Calculated properties

- CoF$_4$ (R$\bar{3}$), element: Li: derived from the filling of voids (a learned potential's choice of filling) theoretical specific capacity for lithium insertion 65 mAh/g